DFT results

At the r²SCAN level, Ta$_4$WMo$_5$ (P4/mmm) shows a width of hyperbolic range of 0.00 eV and a mean interband ε2 from 800 to 2500 nm of 31.
According to r²SCAN, Sc2Pd2Ga3 (C2/m) has a width of hyperbolic range of 0.00 eV and a mean interband ε2 from 800 to 2500 nm of 40.
According to r²SCAN+rVV10, Y$_4$NBr$_3$Cl$_2$ (C2/m) has a width of hyperbolic range of 0.64 eV and a mean interband ε2 from 800 to 2500 nm of 5.1.
At the r²SCAN level, Mg3RhAu (Cmcm) shows a width of hyperbolic range of 0.00 eV and a mean interband ε2 from 800 to 2500 nm of 30.
According to r²SCAN, Ni$_2$AuAl$_3$ (P4/mmm) has a width of hyperbolic range of 0.00 eV and a mean interband ε2 from 800 to 2500 nm of 9.6.
According to r²SCAN+rVV10, PdAu$_2$Te$_4$ (Imma) has a width of hyperbolic range of 0.00 eV and a mean interband ε2 from 800 to 2500 nm of 37.
At the r²SCAN level, Mo$_2$CoRh (Pmmm) shows a width of hyperbolic range of 0.00 eV and a mean interband ε2 from 800 to 2500 nm of 68.
At the r²SCAN level, Pd$_6$BiSb (Pmma) shows a width of hyperbolic range of 0.00 eV and a mean interband ε2 from 800 to 2500 nm of 48.
According to r²SCAN, YRh2Pd3 (Cmmm) has a width of hyperbolic range of 0.00 eV and a mean interband ε2 from 800 to 2500 nm of 46.
According to r²SCAN, Ag3Au3Sn2 (C2/m) has a width of hyperbolic range of 0.00 eV and a mean interband ε2 from 800 to 2500 nm of 45.
At the r²SCAN level, Ba$_2$Mg$_3$In (R$\bar{3}$m) shows a width of hyperbolic range of 0.00 eV and a mean interband ε2 from 800 to 2500 nm of 40.
At the r²SCAN level, SrCu$_6$As$_4$ (I4/mmm) shows a width of hyperbolic range of 0.00 eV and a mean interband ε2 from 800 to 2500 nm of 20.
According to r²SCAN, Sr2RhAuC (P4/mmm) has a width of hyperbolic range of 0.00 eV and a mean interband ε2 from 800 to 2500 nm of 8.3.
At the r²SCAN level, Sr$_3$Ca$_3$Pd$_4$ (Amm2) shows a width of hyperbolic range of 0.00 eV and a mean interband ε2 from 800 to 2500 nm of 35.
According to r²SCAN, PdAu4Zn5 (P4/mmm) has a width of hyperbolic range of 0.00 eV and a mean interband ε2 from 800 to 2500 nm of 20.
According to r²SCAN+rVV10, Sr$_4$Rh$_2$CuZn (P$\bar{6}$m2) has a width of hyperbolic range of 0.00 eV and a mean interband ε2 from 800 to 2500 nm of 24.
At the r²SCAN level, Au3Al (Immm) shows a width of hyperbolic range of 0.00 eV and a mean interband ε2 from 800 to 2500 nm of 39.
At the r²SCAN level, tetragonal La3AgN3 (P4/mmm) shows a width of hyperbolic range of 0.34 eV and a mean interband ε2 from 800 to 2500 nm of 6.5.
According to r²SCAN, Sc$_4$IrAu$_2$ (R$\bar{3}$m) has a width of hyperbolic range of 0.00 eV and a mean interband ε2 from 800 to 2500 nm of 35.
At the r²SCAN level, Ca$_2$Pd$_4$AuAs$_3$ (P$\bar{4}$m2) shows a width of hyperbolic range of 0.00 eV and a mean interband ε2 from 800 to 2500 nm of 28.
According to r²SCAN, La$_2$MgCo (P4/mmm) has a width of hyperbolic range of 0.00 eV and a mean interband ε2 from 800 to 2500 nm of 28.
At the r²SCAN+rVV10 level, Y$_6$Bi$_3$SbTe$_2$ (C2/m) shows a width of hyperbolic range of 0.00 eV and a mean interband ε2 from 800 to 2500 nm of 2.3.
At the r²SCAN level, Sr$_2$AuZn$_3$ (Fmmm) shows a width of hyperbolic range of 0.00 eV and a mean interband ε2 from 800 to 2500 nm of 23.
According to r²SCAN, TiAu$_6$In$_2$ (C2/m) has a width of hyperbolic range of 0.00 eV and a mean interband ε2 from 800 to 2500 nm of 45.